GeSi4C5 (Cm), +1.5% biaxial strain in the (100) plane by DFT (r2SCAN) → longest center-to-vertex distance in the Ge coordination polyhedron 1.971 angstrom, lattice strain Δd/d_0 of the (100) planes -0.975 %
monoclinic AgCu2Ge (Pm, #6), uniaxial strain ε = -3% along [010] by DFT (r2SCAN) → longest center-to-vertex distance in the Ge coordination polyhedron 3.198 angstrom, average transverse strain 1.503 %
orthorhombic ordered TiSi0.75Ge0.25 (Fmmm, #69), uniaxial strain ε = +1.2% along [001] by DFT (r2SCAN) → longest center-to-vertex distance in the Ge coordination polyhedron 2.879 angstrom, average transverse strain -0.335 %
monoclinic Si2GeN4 (P21/m, #11), uniaxial strain ε = -2% along [100] by DFT (LDA) → longest center-to-vertex distance in the Ge coordination polyhedron 1.832 angstrom, average transverse strain 0.572 %
monoclinic ordered GeS0.25Se0.75 (Pm, #6), 2 GPa by rev-vdW-DF2 → longest center-to-vertex distance in the Ge coordination polyhedron 2.597 angstrom, volumetric strain -5.580 %
Pt7NiGe4Si4 (Pm), +1% biaxial strain in the (001) plane by DFT (PBE) → longest center-to-vertex distance in the Ge coordination polyhedron 3.011 angstrom, lattice strain Δd/d_0 of the (001) planes -1.048 %
orthorhombic GeSi2O6 (C222, #21), uniaxial strain ε = +1% along [010] by DFT (PBEsol) → longest center-to-vertex distance in the Ge coordination polyhedron 1.735 angstrom, average transverse strain -0.324 %
orthorhombic perovskite MgGeO3, uniaxial strain ε = -1.5% along [001] by DFT (PBEsol) → longest center-to-vertex distance in the Ge coordination polyhedron 1.938 angstrom, average transverse strain 0.369 %
monoclinic GeSi5 (C2/m, #12), uniaxial strain ε = -3% along [010] by DFT (LDA) → longest center-to-vertex distance in the Ge coordination polyhedron 2.388 angstrom, average transverse strain 0.596 %
monoclinic Pt3NiGeSi3 (Pm, #6), 16 GPa by DFT (PBE) → longest center-to-vertex distance in the Ge coordination polyhedron 2.693 angstrom, volumetric strain -7.693 %
orthorhombic CoCuGe2 (Pmn21, #31), (100) biaxial strain, ε = +0.5% by DFT (PBEsol) → longest center-to-vertex distance in the Ge coordination polyhedron 2.837 angstrom, lattice strain Δd/d_0 of the (100) planes -0.647 %
monoclinic RuNiGeSi (P21/m, #11), (010) biaxial strain, ε = +4.5% by DFT (PBE) → longest center-to-vertex distance in the Ge coordination polyhedron 2.967 angstrom, lattice strain Δd/d_0 of the (010) planes -4.162 %
Pd2GeSi (P21/m), +1.5% biaxial strain in the (010) plane by DFT (PBEsol) → longest center-to-vertex distance in the Ge coordination polyhedron 2.852 angstrom, lattice strain Δd/d_0 of the (010) planes -2.581 %
GeSiO4 (P21), -0.5% biaxial strain in the (001) plane by DFT (PBEsol) → longest center-to-vertex distance in the Ge coordination polyhedron 1.756 angstrom, lattice strain Δd/d_0 of the (001) planes 0.056 %
monoclinic CoGe (C2/m, #12), (001) biaxial strain, ε = +3% by DFT (PBE) → longest center-to-vertex distance in the Ge coordination polyhedron 2.620 angstrom, lattice strain Δd/d_0 of the (001) planes -1.770 %
monoclinic PdNiGe2 (P21/m, #11), (010) biaxial strain, ε = -3% by DFT (PBEsol) → longest center-to-vertex distance in the Ge coordination polyhedron 2.795 angstrom, lattice strain Δd/d_0 of the (010) planes 4.332 %
C54 TiGe2 (Fddd), -0.75% biaxial strain in the (001) plane by DFT (r2SCAN) → longest center-to-vertex distance in the Ge coordination polyhedron 2.886 angstrom, lattice strain Δd/d_0 of the (001) planes 0.353 %
orthorhombic TiNbGe2Si2 (F222, #22) by DFT (PBEsol) → longest center-to-vertex distance in the Ge coordination polyhedron 2.847 angstrom
orthorhombic ordered Ge0.25Si0.75O2 (Cmmm, #65) by DFT (PBEsol) → longest center-to-vertex distance in the Ge coordination polyhedron 1.896 angstrom
monoclinic Zr4GeSb7 (Pm, #6), (001) biaxial strain, ε = +0.8% by DFT (r2SCAN) → longest center-to-vertex distance in the Ge coordination polyhedron 3.097 angstrom, lattice strain Δd/d_0 of the (001) planes -0.447 %
monoclinic Si6C5Ge (Cm, #8), (001) biaxial strain, ε = +1.2% by DFT (PBE) → longest center-to-vertex distance in the Ge coordination polyhedron 2.280 angstrom, lattice strain Δd/d_0 of the (001) planes -0.491 %
monoclinic Y2HfGeO7 (Cm, #8), 5 GPa by DFT (r2SCAN) → longest center-to-vertex distance in the Ge coordination polyhedron 1.927 angstrom, volumetric strain -3.631 %
Ni2GeSi (Pmm2), +3% uniaxial strain along [100] by DFT (PBEsol) → longest center-to-vertex distance in the Ge coordination polyhedron 2.771 angstrom, average transverse strain -1.340 %
monoclinic ordered Sn0.75Ge0.25O (C2/m, #12), 4.5 GPa by rev-vdW-DF2 → longest center-to-vertex distance in the Ge coordination polyhedron 1.919 angstrom, volumetric strain -11.53 %